{"formula": "O4Pb2Ti", "sg": "Pnma", "xc": "r²SCAN", "mean electron effective mass [electron masses]": 0.89}